Simulation summary

According to r²SCAN+rVV10, single Cd atom on Se-deficient freestanding monolayer 1T-PtSe₂, with a closest pair of Se atoms removed from the top and bottom surfaces (adsorbed state, relaxed) (remark: this method missed its lab check) has a distance from the sheet's mid-plane of 1.45 Å. At the r²SCAN+rVV10 level, Sr adatom on free-standing 1L 1H-MoTe₂ with one V_Mo point defect (at the lowest-energy site) shows a distance from the sheet's mid-plane of 0.00 Å, a Bader charge of Sr of 1.28 e, a Hirshfeld moment of Sr of 0.07 μB, a net spin moment of 2 μB, a shortest Sr-Te distance of 3.04 Å and a shortest Sr-Mo distance of 3.69 Å. According to r²SCAN+rVV10, a lone Br atom on free-standing monolayer h-BN with a four-atom defect hole consisting of one N site and its three neighbouring sites (at the TS for diffusion through the layer) (remark: bonds of the sheet break open; the top is no saddle, but the path's highest minimum) has a distance from the sheet's mid-plane of 1.12 Å, a Bader charge of Br of 0.39 e, a magnetic moment in the PAW sphere of Br of 0.18 μB, a shortest distance from the guest Br to the sheet's N of 1.85 Å, a largest displacement of an atom of the sheet of 0.81 Å and a deformation energy of the sheet of 0.33 eV. At the r²SCAN+rVV10 level, one Pb atom on suspended single-layer 1H-WSe₂ with two adjacent Se2 double vacancies, each an empty column (transition-state structure for through-plane migration across the sheet) shows a distance from the sheet's mid-plane of 0.91 Å, a Bader charge of Pb of -0.08 e, a Hirshfeld moment of Pb of 0.00 μB, a net spin moment of 0.0 μB, a shortest Pb-W distance of 2.60 Å and a deformation energy of the sheet of 3.25 eV. At the r²SCAN+rVV10 level, one F atom on free-standing single-layer 1H-WSe₂ with an opposite-face Se divacancy of minimal separation (at the TS for diffusion through the layer) (remark: bonds of the sheet break open) shows a distance from the sheet's mid-plane of 0.32 Å, a Bader charge of F of -0.76 e, a magnetic moment in the PAW sphere of F of 0.01 μB, a shortest distance from the guest F to the sheet's W of 2.01 Å, a largest displacement of an atom of the sheet of 0.79 Å and a deformation energy of the sheet of 3.30 eV. At the r²SCAN+rVV10 level, isolated Cd atom on a suspended pristine 1T-PtS₂ monolayer (transition-state structure for through-plane migration across the sheet) (remark: the highest hop lies on one face, not in the crossing) shows a distance from the sheet's mid-plane of 1.74 Å, a Bader charge of Cd of 0.75 e, a Hirshfeld moment of Cd of 0.01 μB, a net spin moment of 0.0 μB, a shortest Cd-S distance of 2.36 Å and a shortest Cd-Pt distance of 2.71 Å. At the r²SCAN+rVV10 level, one H atom on free-standing monolayer h-BN with a four-atom hole (one B and its three neighbours) (where it lands) (remark: bonds of the sheet break open) shows a distance from the sheet's mid-plane of 0.97 Å, a Bader charge of H of -0.64 e, a magnetic moment in the PAW sphere of H of 0.03 μB, a shortest distance from the guest H to the sheet's B of 1.21 Å, a largest displacement of an atom of the sheet of 0.44 Å and a net spin moment of 1 μB. According to r²SCAN+rVV10, isolated Sr atom on substrate-free 1H-MoSe₂ single layer with a through-thickness Se divacancy, one Se atom missing from each face at the same lateral site (adsorbed state, relaxed) (remark: this method missed its lab check) has a distance from the sheet's mid-plane of 2.83 Å.